{"compound": "CrCoSi", "space_group": "Pnma", "method": "r²SCAN+DMFT at 600 K with a fixed double counting", "daylight transmittance of a metal's 10 nm film by DMFT [%]": 26, "paramagnet's gap in DMFT's optics [eV]": 0.0, "weight of the conductivity under 0.5 eV by DMFT, as a share of the bands' [%]": 89, "absorption coefficient at 5000 nm by DMFT [per μm]": 17.9, "reflectance at 5000 nm by DMFT [%]": 76, "solar absorptance of a flat surface by DMFT [%]": 43.7}
{"compound": "MgSiN2", "space_group": "Pna21", "system": "temperature: 300", "method": "Boltzmann equation in PET-MAD, on a structure that the potential relaxed and DFT didn't", "share of the lattice thermal conductivity that is tunnelling between modes at 300 K by the Boltzmann equation in a learned potential [%]": 0.69, "share of the heat-carrying phonons' scattering that is by four-phonon collisions at 300 K by the Boltzmann equation in a learned potential [%]": 1.9, "free path beyond which half of the heat is carried at 300 K by the Boltzmann equation in a learned potential [nm]": 179.9, "lattice thermal conductivity along a at 300 K by the Boltzmann equation in a learned potential [W/(m K)]": 46.38, "lattice thermal conductivity along b at 300 K by the Boltzmann equation in a learned potential [W/(m K)]": 49.79, "lattice thermal conductivity along c at 300 K by the Boltzmann equation in a learned potential [W/(m K)]": 49.48}
{"compound": "BaCdGa4O8", "space_group": "Imm2", "method": "r2SCAN meta-GGA", "calculated least direct gap [eV]": 3.04}
{"compound": "Er4C2O", "space_group": "R-3m", "method": "r2SCAN meta-GGA", "density [g/cm³]": 9.46, "energy above competing phases [meV/atom]": 8, "states at Fermi level [per eV per atom]": 0.29}
{"compound": "Ba3Ge2B6O16", "space_group": "P-1", "method": "HSE06 hybrid DFT", "lattice thermal conductivity in its best direction at 300 K by the Boltzmann equation in HSE06 [W/(m K)]": 2.63}
{"compound": "Ti3In2", "space_group": "R-3m", "method": "r2SCAN meta-GGA", "shear modulus [GPa]": 51, "Young's modulus [GPa]": 130}
{"compound": "Mn3Ir5", "space_group": "Cmmm", "method": "r2SCAN meta-GGA", "density [g/cm³]": 16.97, "energy above competing phases [meV/atom]": 37, "cohesive energy [eV/atom]": 5.99, "states at Fermi level [per eV per atom]": 0.77}
{"compound": "Ba6HfO8", "space_group": "Fm-3m", "method": "r2SCAN meta-GGA", "lattice thermal conductivity in its best direction at 300 K by the Boltzmann equation in r2SCAN [W/(m K)]": 1.85}
{"compound": "simple cubic BaBiO3", "system": "(100) surface", "method": "DFT (PBEsol)", "surface energy [J/m2]": 0.63}
{"compound": "karrooite (MgTi2O5)", "space_group": "Cmcm", "method": "the RPA on the bulk modulus (on r²SCAN's orbitals)", "bulk modulus by the RPA [GPa]": 181, "observed": "bulk modulus = 165 GPa (karrooite, pseudobrookite type, ordered cations, isothermal, K' fixed at 4, high-pressure X-ray diffraction)"}
{"compound": "Cu3SbSe3", "space_group": "P212121", "method": "r²SCAN+rVV10", "magnetic moment [μB/atom]": 0.00}
{"compound": "BaHo2NiO5", "space_group": "Immm", "system": "(110) surface", "method": "r²SCAN+U", "surface energy [J/m2]": 1.16}
{"compound": "Y5Al", "space_group": "C2/m", "method": "r²SCAN+rVV10", "calculated band gap [eV]": 0.00}
{"compound": "Co2Ga3", "space_group": "P-3m1", "method": "r2SCAN meta-GGA", "formation energy [eV/atom]": -0.16}
{"compound": "Ti5Si3C", "space_group": "P63/mcm", "method": "r2SCAN meta-GGA", "formation energy [eV/atom]": -0.87}
{"compound": "ScGaS3", "space_group": "Cmc21", "method": "r²SCAN+rVV10", "lattice thermal conductivity along a at 300 K by the Boltzmann equation in r2SCAN [W/(m K)]": 13.38, "lattice thermal conductivity along b at 300 K by the Boltzmann equation in r2SCAN [W/(m K)]": 1.54, "lattice thermal conductivity along c at 300 K by the Boltzmann equation in r2SCAN [W/(m K)]": 8.95, "free path beyond which half of the heat is carried at 300 K by the Boltzmann equation in r2SCAN [nm]": 105.8, "mean lattice thermal conductivity with one isotope of each element at 300 K by the Boltzmann equation in r2SCAN [W/(m K)]": 8.01, "share of the heat-carrying phonons' scattering that is by four-phonon collisions at 300 K by the Boltzmann equation in r2SCAN [%]": 6.6}